Compound	Symmetry	Theory	Remark	ΔH_mix relative to V3Pd2 (I4/mmm) and Hf3Pd2 (I4/mmm) [meV/atom]
tetragonal Hf2VPd2	I4/mmm	MACE-MPA-0 (machine-learned potential)	doubtful: the cell and its end members may not have kept one structure	-49.19